We ran DFT (r2SCAN) on LiPrMg₄Bi₄ in P3m1 (remark: 4f levels left out) and found that its theoretical least direct gap is 0.69 eV. When LuRh2Sb in Fm-3m is calculated with DFT (r2SCAN), the formation energy is -0.8 eV/atom. When LiAuS in Fddd is calculated with DFT (r2SCAN), the formation energy is -0.8 eV/atom. When La2Y3Pt2In4 in Pbam is calculated with DFT (r2SCAN), the formation energy is -0.9 eV/atom. We ran DFT-PBE on Y3MnAl3Ge2 in P-62m and found that its formation energy is -0.7 eV/atom. When Y₃Au₃Bi₄ in I-43d is calculated with DFT (r2SCAN), the density is 10.87 g/cm³, the energy above competing phases is 1 meV/atom and the cohesive energy is 3.93 eV/atom. We ran r²SCAN+U on Rb₃Co₂O₅ in Cmc2₁ and found that its largest atomic moment is 2.89 μB, its magnetisation is 0.06 T and its lead of parallel spins over the best other order is -316 meV per magnetic atom. When clinopyroxene CaMgGe₂O₆ is calculated with DFT (r2SCAN), the theoretical band gap is 4.1 eV. When LaGdFeSi₂ in C2/m is calculated with DFT-PBE, the density is 6.62 g/cm³, the cohesive energy is 5.00 eV/atom and the states at Fermi level is 0.53 per eV per atom. We ran HSEsol on Y₂GeCl₂ in P-3m1 and found that its formation energy is -1.9 eV/atom. We ran DFT (r2SCAN) on Ho₃Mg₃PdIn₂ in P-62m (remark: 4f moments left out) and found that its net magnetic moment is 0.0 μB/atom. When GdZnI₅ in C2/m is calculated with r²SCAN+rVV10, the formation energy is -1.2 eV/atom. We ran r²SCAN+U on NaGdTiGeO6 in Pc and found that its density is 6.17 g/cm³ and its energy above competing phases is 37 meV/atom. Experimentally, TiB2 (P6/mmm) has a density of 4.5 g/cm³ (pore-free). Experimentally, TiB2 (hexagonal, P6/mmm) has a cohesive energy of 6.53 eV per atom (atomization energy from thermochemical data at 298 K). When TiB2 in R-3m is calculated with DFT-PBE, the density is 4.11 g/cm³, the cohesive energy is 6.60 eV/atom and the states at Fermi level is 0.39 per eV per atom. When L12 LuPt₃ is calculated with DFT-PBE, the density is 18.53 g/cm³, the energy above competing phases is -192 meV/atom, the cohesive energy is 6.22 eV/atom and the states at Fermi level is 0.81 per eV per atom. When HgSeS2 in C2/c is calculated with DD-RSH-CAM with spin-orbit coupling, the theoretical excess of the least direct gap over the band gap by DD-RSH-CAM is 0.25 eV. We ran hybrid DFT (HSE06) on CsWF7 in R3 and found that its theoretical least direct gap is 6.45 eV. When β-CrPO₄ is calculated with DFT (r2SCAN), the density is 3.95 g/cm³ and the cohesive energy is 5.46 eV/atom. We ran r²SCAN+U on Tl₇Ni₂F₁₁ in I4/mmm and found that its largest atomic moment is 1.73 μB, its magnetisation is 0.00 T and its lead of parallel spins over the best other order is -58 meV per magnetic atom. When KAsS₂ in Cc is calculated with hybrid DFT (HSE06), the theoretical least direct gap is 2.83 eV. When Ta₇WBTe in Cmcm is calculated with r²SCAN+rVV10, the density is 15.24 g/cm³, the energy above competing phases is 39 meV/atom, the cohesive energy is 7.81 eV/atom and the states at Fermi level is 0.65 per eV per atom. When Na₃Mn₂OsO₆ in Fddd is calculated with DFT (r2SCAN), the density is 5.82 g/cm³, the energy above competing phases is 125 meV/atom and the cohesive energy is 4.62 eV/atom. We ran DFT (r2SCAN) on BaCaRe₂N₄ in P4/mmm and found that its shear modulus is 95.2 GPa and its Young's modulus is 234 GPa. When Bi₂Ge₇Te₁₀ in R-3m is calculated with r²SCAN+rVV10, the formation energy is -0.1 eV/atom.